First-principles data

## Cd2Si2BiAs3 (C2)
r2SCAN results
formation enthalpy: -0.08 eV/atom

## Rb2Na3LiH6 (C2)
r2SCAN+D3(BJ) results
remark: doubtful: the cell and its end members may not have kept one structure
ΔE$_{mix}$ vs. Immm RbNa$_{2}$H$_{3}$ and Immm RbLi$_{2}$H$_{3}$: 11.12 meV atom⁻¹

## Ga2AlSbAs2 (Cm)
r2SCAN results
⟨d$_{NN}$⟩ (Sb site, 4-fold coordination): 2.630 Å

## BaAs$_{2}$Bi (C2/m, #12)
PBEsol results
Hill shear modulus: 14.77 GPa
Young's modulus (Voigt–Reuss–Hill average): 38.48 GPa
Hill-averaged Poisson ratio: 0.302
aggregate compressional wave velocity V$_{P}$: 2.756 km/s
transverse wave speed c$_{T}$ in a polycrystalline solid: 1.466 km/s
Debye temperature from elastic constants: 157.0 K

## Zr2InZn6 (P6/mmm)
SG4 results
lowest zone-center optical phonon frequency (negative if imaginary): 80.77 cm-1

## In2GaAlTe4 (C2)
HSE06 results
calculated E$_{g}$^dir: 1.395 eV

## KRbMg$_{3}$GeP$_{4}$ (P2, #3), +2.4% axial strain in the [001] direction
PET-MAD-S 1.6+D3(BJ) (machine-learned potential) results
lowest zone-center optical phonon frequency (negative if imaginary): 59.46 cm-1

## Fe$_{7}$Al$_{2}$ (P$\bar{3}$m1, #164)
HSE03 results
net magnetization: 2.13 μB per atom

## SrFe$_{2}$Sb$_{2}$ (P$\bar{3}$m1, #164), lattice parameters set to SrMn$_{2}$Sb$_{2}$ values
PBEsol results
lowest zone-center optical phonon frequency (negative if imaginary): 31.91 cm-1

## KLiS (P$\bar{6}$m2, #187)
optPBE-vdW results
Hill shear modulus: 18.70 GPa
Young's modulus (Voigt–Reuss–Hill average): 45.86 GPa
C$_{11}$: 66.12 GPa
C$_{12}$: 19.60 GPa
C$_{13}$: 8.79 GPa

## BeHgS$_{2}$ (R3m, #160)
TASK results
average electron effective mass: 0.22 m0

## Ca2Ga4SO7 (R3m)
r2SCAN-L results
average electron effective mass: 0.30 m0